DFT results

clean Ir(111) surface after uptake of 5.2 Br atoms/nm², reaction Br(g) → Br(surface), in-plane supercell area: 0.76 nm2 by rev-vdW-DF2//r2SCAN+rVV10 (remark: r2SCAN+rVV10 missed its lab check) → mean reaction energy between zero coverage and this coverage -2.94 eV
rearranged form of amorphous SiO2 with OH, after replacing 2.8 OH per nm² by F, reaction OH(surface) + 1/2 F2(g) → F(surface) + 1/2 O2(g) + 1/2 H2(g), 1.45 nm² cell by RPBE//r2SCAN+rVV10 (remark: not checked against measurements; one patch of a glass that a learned potential made) → mean reaction energy between zero coverage and this coverage -0.74 eV
Br-covered NiAl(110) at a coverage of 8.7 Br atoms/nm², starting from the clean surface, reaction Br(g) → Br(surface), in-plane supercell area: 0.92 nm2 by RPBE//r2SCAN+rVV10 (remark: r2SCAN+rVV10 missed its lab check) → mean reaction energy between zero coverage and this coverage -2.25 eV
HF-adsorbed Ge(100) (θ = 1.6 HF/nm², clean starting surface: p(2×2), buckled dimers), reaction HF(g) → HF(surface, split or whole), in-plane supercell area: 1.28 nm2 by RPBE//r2SCAN+rVV10 (remark: r2SCAN+rVV10 missed its lab check on metals) → mean reaction energy between zero coverage and this coverage -1.06 eV, ΔEr averaged over the coverage interval starting at 0.8 nm⁻² and ending at this coverage -1.06 eV
rearranged configuration of the OH-covered amorphous InGaZnO4 surface after exchange of 5.2 OH groups per nm² for F, reaction OH(surface) + HF(g) → F(surface) + H2O(g), in-plane supercell area: 1.16 nm2 by HSE06//r2SCAN+rVV10 (remark: not checked against measurements; one patch of a glass that a learned potential made) → mean reaction energy between zero coverage and this coverage -0.22 eV, ΔEr averaged over the coverage interval starting at 3.4 nm⁻² and ending at this coverage -0.10 eV
initially bare RuAl(110), after adsorbing 4.0 N per nm², reaction 1/2 N2(g) → N(surface), 1.00 nm² cell by r2SCAN+rVV10 (remark: this method missed its lab check; r2SCAN+rVV10's magnetism here may be an artefact) → mean reaction energy between zero coverage and this coverage -0.92 eV, ΔEr averaged over the coverage interval starting at 1.0 nm⁻² and ending at this coverage -0.89 eV
β-Si3N4(0001) with 6.0 OH and 6.0 NH per nm², in which Cl has replaced 0.7 OH per nm², reaction OH(surface) + HCl(g) → Cl(surface) + H2O(g), in-plane supercell area: 1.50 nm2 by r2SCAN+rVV10 (remark: not checked against measurements; the starting surface has a lower form) → mean reaction energy between zero coverage and this coverage 0.31 eV
initially bare bixbyite In2O3(111), after replacing 0.6 O per nm² by 2 Cl each, reaction O(surface) + 2 HCl(g) → 2 Cl(surface) + H2O(g), 1.78 nm² cell by RPA@PBEsol//r2SCAN+rVV10 (remark: not checked against measurements) → mean reaction energy between zero coverage and this coverage -2.91 eV
initially bare rutile TiO2(110), after replacing 1.7 O per nm² by 2 F each, reaction O(surface) + 2 HF(g) → 2 F(surface) + H2O(g), 1.15 nm² cell by HSE06//r2SCAN+rVV10 (remark: not checked against measurements; a rebuilt layer, which a real surface needn't reach; sensitive to the slab's thickness) → mean reaction energy between zero coverage and this coverage -1.74 eV, ΔEr averaged over the coverage interval starting at 0.9 nm⁻² and ending at this coverage -1.66 eV
initially bare (10-10) surface of wurtzite ZnO after O→S exchange of 4.5 per nm², reaction O(surface) + H2S(g) → S(surface) + H2O(g), in-plane supercell area: 1.34 nm2 by rev-vdW-DF2//r2SCAN+rVV10 (remark: not checked against measurements) → mean reaction energy between zero coverage and this coverage -1.00 eV, ΔEr averaged over the coverage interval starting at 3.0 nm⁻² and ending at this coverage -0.71 eV
hydroxylated monoclinic HfO2(001), with 7.6 bridging OH per nm², after adsorbing 5.7 HCl per nm², reaction HCl(g) → HCl(surface, split or whole), 1.05 nm² cell by RPBE//r2SCAN+rVV10 (remark: not checked against measurements; a rebuilt layer, which a real surface needn't reach) → mean reaction energy between zero coverage and this coverage -0.40 eV, ΔEr averaged over the coverage interval starting at 3.8 nm⁻² and ending at this coverage 0.19 eV
otherwise bare NiSi(010) slab (Pnma, with b the smallest lattice parameter) carrying 10.6 H adatoms per nm², reaction H(g) → H(surface), in-plane supercell area: 1.13 nm2 by RPBE//r2SCAN+rVV10 (remark: not checked against measurements; a rebuilt layer, which a real surface needn't reach; the starting surface has a lower form) → mean reaction energy between zero coverage and this coverage -2.48 eV
monolayer MoS2 with 11.5 S per nm² replaced by Cl, reaction S(surface) + HCl(g) + 1/2 H2(g) → Cl(surface) + H2S(g), in-plane supercell area: 1.40 nm2 by rev-vdW-DF2//r2SCAN+rVV10 (remark: not checked against measurements) → mean reaction energy between zero coverage and this coverage 1.15 eV, ΔEr averaged over the coverage interval starting at 8.6 nm⁻² and ending at this coverage 0.68 eV
initially bare monoclinic ZrO2(-111), after replacing 0.8 O per nm² by 2 Br each, reaction O(surface) + 2 HBr(g) → 2 Br(surface) + H2O(g), 1.33 nm² cell by HSE06//r2SCAN+rVV10 (remark: not checked against measurements) → mean reaction energy between zero coverage and this coverage -2.12 eV
initially bare Al(110), after adsorbing 1.1 O per nm², reaction H2O(g) → O(surface) + H2(g), 0.90 nm² cell by RPBE//r2SCAN+rVV10 (remark: r2SCAN+rVV10 missed its lab check) → mean reaction energy between zero coverage and this coverage -1.22 eV
initially bare Pt(111), after adsorbing 1.2 I per nm², reaction I(g) → I(surface), 0.80 nm² cell by RPBE//r2SCAN+rVV10 (remark: r2SCAN+rVV10 missed its lab check; r2SCAN+rVV10's magnetism here may be an artefact) → mean reaction energy between zero coverage and this coverage -2.17 eV
AlN(0001) (initially 0.75 ML NH2 + 0.25 ML NH3 filling the Al top sites) with 6.0 F atoms per nm² in place of NH2, reaction NH2(surface) + 1/2 F2(g) → F(surface) + 1/2 N2(g) + H2(g), in-plane supercell area: 1.00 nm2 by HSE06//r2SCAN+rVV10 (remark: not checked against measurements; the polar slab has an unscreened field) → mean reaction energy between zero coverage and this coverage -3.38 eV
clean W(110) surface after uptake of 10.6 F atoms/nm², reaction 1/2 F2(g) → F(surface), in-plane supercell area: 0.85 nm2 by rev-vdW-DF2//r2SCAN+rVV10 (remark: r2SCAN+rVV10 missed its lab check) → mean reaction energy between zero coverage and this coverage -3.93 eV, ΔEr averaged over the coverage interval starting at 7.1 nm⁻² and ending at this coverage -3.86 eV
initially bare Si(100), with buckled dimers (p(2×2)), after adsorbing 1.7 H per nm², reaction H(g) → H(surface), 1.18 nm² cell by RPBE//r2SCAN+rVV10 (remark: r2SCAN+rVV10 missed its lab check on metals) → mean reaction energy between zero coverage and this coverage -3.13 eV
clean Cu(111) surface after uptake of 1.5 S atoms/nm², reaction H2S(g) → S(surface) + H2(g), in-plane supercell area: 0.66 nm2 by RPBE//r2SCAN+rVV10 (remark: r2SCAN+rVV10 missed its lab check) → mean reaction energy between zero coverage and this coverage -0.72 eV
initially bare Si0.5Ge0.5(100), with buckled dimers (p(2×2)), after adsorbing 3.3 F per nm², reaction HF(g) → F(surface) + 1/2 H2(g), in-plane supercell area: 1.23 nm2 by r2SCAN+rVV10 (remark: this method missed its lab check on metals; one random arrangement of the alloy) → mean reaction energy between zero coverage and this coverage -1.86 eV
initially bare CoSi2(111), ending in a Si-Co-Si trilayer, after adsorbing 8.2 H per nm², reaction 1/2 H2(g) → H(surface), 1.10 nm² cell by rev-vdW-DF2//r2SCAN+rVV10 (remark: not checked against measurements) → mean reaction energy between zero coverage and this coverage -0.38 eV, ΔEr averaged over the coverage interval starting at 3.6 nm⁻² and ending at this coverage -0.29 eV
Cl-covered InP(110) at a coverage of 5.4 Cl atoms/nm², starting from the clean surface, reaction 1/2 Cl2(g) → Cl(surface), in-plane supercell area: 1.47 nm2 by r2SCAN+rVV10 (remark: this method missed its lab check on metals; a rebuilt layer, which a real surface needn't reach) → mean reaction energy between zero coverage and this coverage -1.98 eV, ΔEr averaged over the coverage interval starting at 4.1 nm⁻² and ending at this coverage -1.83 eV
clean Ni(111) surface after uptake of 1.6 H atoms/nm², reaction H(g) → H(surface), in-plane supercell area: 0.62 nm2 by RPBE//r2SCAN+rVV10 (remark: r2SCAN+rVV10 missed its lab check) → mean reaction energy between zero coverage and this coverage -2.65 eV